{"formula": "Ba3V2S8", "sg": "R-3m", "case": "holes", "xc": "HSE06+SOC", "largest ratio of power factor to scattering time at room temperature with a thermopower of at least 100 μV/K in magnitude [×10¹⁰ W/(m K² s)]": 7.0}
{"formula": "orthorhombic yttrium indium oxide", "sg": "Pnma", "case": "holes", "xc": "HSE06+SOC", "maximum PF/τ at room temperature [×10¹⁰ W/(m K² s)]": 9.7, "maximum PF/τ at 600 K [×10¹⁰ W/(m K² s)]": 25, "maximum PF/τ at 900 K [×10¹⁰ W/(m K² s)]": 35}
{"formula": "YPS", "sg": "Pnma", "case": "holes", "xc": "r2SCAN+SOC", "remark": "The undoped crystal's own electrons and holes change the coefficient by 10 μV/K or more up to 10¹⁹ per cm³ at 600 K and up to 10²⁰ at 900 K, and the second set's often at heavier doping and lower temperature too. Those values, of which some even have their sign reversed, hang on the gap, and on giving electrons and holes the same relaxation time. r2SCAN usually makes a gap too narrow. HSE06 gives these bands a gap of 0.89 eV", "maximum PF/τ at room temperature [×10¹⁰ W/(m K² s)]": 11, "maximum PF/τ at 600 K [×10¹⁰ W/(m K² s)]": 24, "maximum PF/τ at 900 K [×10¹⁰ W/(m K² s)]": 33}
{"formula": "monoclinic ReNa5O6", "sg": "C2/m", "case": "holes", "xc": "r2SCAN+SOC", "remark": "The holes are so heavy that they may hop rather than move in bands, which the calculation assumes", "maximum PF/τ at room temperature [×10¹⁰ W/(m K² s)]": 12, "maximum PF/τ at 600 K [×10¹⁰ W/(m K² s)]": 11, "maximum PF/τ at 900 K [×10¹⁰ W/(m K² s)]": 10}
{"formula": "Ca2Ta2O7", "sg": "Cmc21", "case": "electrons", "xc": "HSE06+SOC", "maximum PF/τ at room temperature [×10¹⁰ W/(m K² s)]": 4.4, "maximum PF/τ at 600 K [×10¹⁰ W/(m K² s)]": 9.1, "maximum PF/τ at 900 K [×10¹⁰ W/(m K² s)]": 14}
{"formula": "Ba3V2O8", "sg": "R-3m", "case": "electrons", "xc": "r2SCAN+SOC", "maximum PF/τ at room temperature [×10¹⁰ W/(m K² s)]": 15, "maximum PF/τ at 600 K [×10¹⁰ W/(m K² s)]": 19, "maximum PF/τ at 900 K [×10¹⁰ W/(m K² s)]": 18}
{"formula": "orthorhombic Ta2Ba2O7", "sg": "Cmcm", "case": "holes", "xc": "r2SCAN+SOC", "maximum PF/τ at room temperature [×10¹⁰ W/(m K² s)]": 14, "maximum PF/τ at 600 K [×10¹⁰ W/(m K² s)]": 29, "maximum PF/τ at 900 K [×10¹⁰ W/(m K² s)]": 36}
{"formula": "LaGaO3", "sg": "I4/mcm", "case": "holes", "xc": "r2SCAN+SOC", "maximum PF/τ at room temperature [×10¹⁰ W/(m K² s)]": 44, "maximum PF/τ at 600 K [×10¹⁰ W/(m K² s)]": 72, "maximum PF/τ at 900 K [×10¹⁰ W/(m K² s)]": 86}
{"formula": "monoclinic MgNa2GeO4", "sg": "Pc", "case": "holes", "xc": "r2SCAN+SOC", "remark": "The holes are so heavy that they may hop rather than move in bands, which the calculation assumes", "maximum PF/τ at room temperature [×10¹⁰ W/(m K² s)]": 11, "maximum PF/τ at 600 K [×10¹⁰ W/(m K² s)]": 12, "maximum PF/τ at 900 K [×10¹⁰ W/(m K² s)]": 12}
{"formula": "cubic barium samarium niobate", "sg": "Fm-3m", "case": "conduction-band electrons", "xc": "HSE06", "maximum PF/τ at room temperature [×10¹⁰ W/(m K² s)]": 39, "maximum PF/τ at 600 K [×10¹⁰ W/(m K² s)]": 76, "maximum PF/τ at 900 K [×10¹⁰ W/(m K² s)]": 110}
{"formula": "trigonal Bi2SmLi3", "sg": "P-3m1", "case": "holes", "xc": "HSE06", "maximum PF/τ at room temperature [×10¹⁰ W/(m K² s)]": 4.0, "maximum PF/τ at 600 K [×10¹⁰ W/(m K² s)]": 15, "maximum PF/τ at 900 K [×10¹⁰ W/(m K² s)]": 30}
{"formula": "ZnAlPSe", "sg": "R3m", "case": "electrons", "xc": "HSE06+SOC", "maximum PF/τ at room temperature [×10¹⁰ W/(m K² s)]": 8.5, "maximum PF/τ at 600 K [×10¹⁰ W/(m K² s)]": 28, "maximum PF/τ at 900 K [×10¹⁰ W/(m K² s)]": 63}
{"formula": "InAl3Sb4", "sg": "P-43m", "case": "electrons", "xc": "HSE06+SOC", "largest ratio of power factor to scattering time at room temperature with a thermopower of at least 100 μV/K in magnitude [×10¹⁰ W/(m K² s)]": 3.3, "largest ratio of power factor to scattering time at 600 K with a thermopower of at least 100 μV/K in magnitude [×10¹⁰ W/(m K² s)]": 65}
{"formula": "monoclinic ZnMg2N2", "sg": "C2/m", "case": "conduction-band electrons", "xc": "r2SCAN+SOC", "remark": "The undoped crystal's own electrons and holes change the coefficient by 10 μV/K or more up to 10¹⁸ per cm³ at 900 K, and the second set's often at heavier doping and lower temperature too. Those values hang on the gap, and on giving electrons and holes the same relaxation time. r2SCAN usually makes a gap too narrow. HSE06 gives these bands a gap of 1.71 eV", "maximum PF/τ at room temperature [×10¹⁰ W/(m K² s)]": 1.9, "maximum PF/τ at 600 K [×10¹⁰ W/(m K² s)]": 5.3, "maximum PF/τ at 900 K [×10¹⁰ W/(m K² s)]": 9.6}
{"formula": "monoclinic Sn5O6", "sg": "P21/c", "case": "conduction-band electrons", "xc": "HSE06+SOC", "maximum PF/τ at room temperature [×10¹⁰ W/(m K² s)]": 8.0, "maximum PF/τ at 600 K [×10¹⁰ W/(m K² s)]": 21, "maximum PF/τ at 900 K [×10¹⁰ W/(m K² s)]": 35}
{"formula": "HfGe2F8", "sg": "C2/m", "case": "holes", "xc": "HSE06+SOC", "maximum PF/τ at room temperature [×10¹⁰ W/(m K² s)]": 20, "maximum PF/τ at 600 K [×10¹⁰ W/(m K² s)]": 29, "maximum PF/τ at 900 K [×10¹⁰ W/(m K² s)]": 29}
{"formula": "monoclinic strontium metaniobate", "sg": "P21/c", "case": "holes", "xc": "HSE06+SOC", "remark": "The holes are so heavy that they may hop rather than move in bands, which the calculation assumes", "maximum PF/τ at room temperature [×10¹⁰ W/(m K² s)]": 12, "maximum PF/τ at 600 K [×10¹⁰ W/(m K² s)]": 14, "maximum PF/τ at 900 K [×10¹⁰ W/(m K² s)]": 14}
{"formula": "Hg3CdS4", "sg": "I-42m", "case": "electrons", "xc": "HSE06+SOC", "maximum PF/τ at room temperature [×10¹⁰ W/(m K² s)]": 1.1, "maximum PF/τ at 600 K [×10¹⁰ W/(m K² s)]": 3.1, "maximum PF/τ at 900 K [×10¹⁰ W/(m K² s)]": 5.7}
{"formula": "hexagonal Sr3Ba3As4P2", "sg": "P-62m", "case": "conduction-band electrons", "xc": "r2SCAN+SOC", "remark": "The undoped crystal's own electrons and holes change the coefficient by 10 μV/K or more up to 10¹⁸ per cm³ at 600 K and up to 10¹⁹ at 900 K, and the second set's often at heavier doping and lower temperature too. Those values hang on the gap, and on giving electrons and holes the same relaxation time. r2SCAN usually makes a gap too narrow. HSE06 gives these bands a gap of 0.87 eV", "maximum PF/τ at room temperature [×10¹⁰ W/(m K² s)]": 6.6, "maximum PF/τ at 600 K [×10¹⁰ W/(m K² s)]": 25, "maximum PF/τ at 900 K [×10¹⁰ W/(m K² s)]": 46}
{"formula": "hexagonal BaNaP", "sg": "P-62m", "case": "holes", "xc": "HSE06+SOC", "largest ratio of power factor to scattering time at room temperature with a thermopower of at least 100 μV/K in magnitude [×10¹⁰ W/(m K² s)]": 3.4}
{"formula": "cubic InNi3N", "sg": "Pm-3m", "case": "holes", "xc": "HSE06+SOC", "maximum PF/τ at room temperature [×10¹⁰ W/(m K² s)]": 2.3, "maximum PF/τ at 600 K [×10¹⁰ W/(m K² s)]": 8.2, "maximum PF/τ at 900 K [×10¹⁰ W/(m K² s)]": 15}
{"formula": "HfMo2O8", "sg": "P-3m1", "case": "electrons", "xc": "HSE06+SOC", "maximum PF/τ at room temperature [×10¹⁰ W/(m K² s)]": 9.7, "maximum PF/τ at 600 K [×10¹⁰ W/(m K² s)]": 28, "maximum PF/τ at 900 K [×10¹⁰ W/(m K² s)]": 44}
{"formula": "tetragonal neodymium(III) arsenate", "sg": "I41/a", "case": "conduction-band electrons", "xc": "r2SCAN+SOC", "maximum PF/τ at room temperature [×10¹⁰ W/(m K² s)]": 24, "maximum PF/τ at 600 K [×10¹⁰ W/(m K² s)]": 56, "maximum PF/τ at 900 K [×10¹⁰ W/(m K² s)]": 75}
{"formula": "tetragonal Sr3GeO5", "sg": "P4/ncc", "case": "holes", "xc": "HSE06+SOC", "maximum PF/τ at room temperature [×10¹⁰ W/(m K² s)]": 45, "maximum PF/τ at 600 K [×10¹⁰ W/(m K² s)]": 58, "maximum PF/τ at 900 K [×10¹⁰ W/(m K² s)]": 61}